Computed values

| Crystal | Space group | experiment | Method | Remark | Formation energy per atom [eV/atom] |
|---|---|---|---|---|---|
| TiTe4 | P4/mcc | - | vdW-DF-cx | - | -0.4 |
| Sr2MgAlIn2 | Cm | - | AM05 | - | -0.4 |
| Al₃YZn₂ | P6/mmm, No. 191 | - | DFT-LDA | - | -0.3 |
| LaNiRu | Imma, No. 74 | - | PET-OMat-S (machine-learned potential) | - | -0.3 |
| ordered Mg₀.₅Cd₀.₂₅Zn₀.₂₅S | P-4m2, No. 115 | - | HSE06 hybrid DFT | doubtful: it includes the strain energy of another functional's geometry | -1.2 |
| Li2CaI4 | C2/m | - | DFT (PBEsol) | - | -1.5 |
| CaCO3 | Imm2 | CaCO3 (limestone (calcite), R-3c): formation enthalpy = -1206.9 kJ/mol (298.15 K) | r2SCAN+D3(BJ) | - | -2.4 |
| Cd5ZnSeS3Te2 | Cm | - | PET-MAD-S 1.6+D3(BJ) (machine-learned potential) | - | -0.7 |
| O₆Sc₂SrTi | P-3m1, No. 164 | - | rSCAN | doubtful: it includes the strain energy of another functional's geometry | -3.3 |
| AgLaO | P4/nmm, No. 129 | - | mBEEF | - | -2.2 |
| Ga3AlAsSb2P | Pm | - | HSE06 hybrid DFT | - | -0.4 |
| CoGaMoRh₅ | Pmmm, No. 47 | - | DFT (PBEsol) | - | -0.3 |
| AgNi₂Zn | P4/mmm, No. 123 | - | RPA@r2SCAN | - | 0.0 |
| Ag3SbSe3 | R3c | - | LAK | doubtful: it includes the strain energy of another functional's geometry | -0.2 |
| CP₄Sn₂ | Aea2, No. 41 | - | PET-OMat-S (machine-learned potential) | - | 0.4 |
| BiLu₂O₈Ta | C2, No. 5 | - | r2SCAN+rVV10 | - | -2.9 |
| ordered Al₀.₅In₀.₅P₀.₇₅Sb₀.₂₅ | Pmm2, No. 25 | - | HSE06 hybrid DFT | - | -0.4 |
| SbSc₂Se | P4/mmm, No. 123 | - | r2SCAN meta-GGA | - | -1.5 |
| SrMg2Hf2O7 | I4/mmm | - | MACE-MPA-0 (machine-learned potential) | - | -3.3 |
| AgAlS₂ | P3m1, No. 156 | - | HSE06 hybrid DFT | doubtful: it includes the strain energy of another functional's geometry | -0.8 |
| AgAu₂BaZn | I-4m2, No. 119 | - | r2SCAN meta-GGA | - | -0.5 |
| CdMgO₆TeZn | R3, No. 146 | - | DFT (PBEsol) | - | -1.6 |
| RbAuS2 | P4/mbm | - | BEEF-vdW | - | -0.6 |
| InPd₃Sr₂ | R-3m, No. 166 | - | MACE-MPA-0 (machine-learned potential) | - | -0.7 |